DFT results

Compound  Symmetry  Functional  ΔE_f [eV/atom]
CoNi5Ge3  Amm2  PBEsol  -0.32
calcium zinc oxysulfide  P6₃mc, hexagonal  r2SCAN  -2.10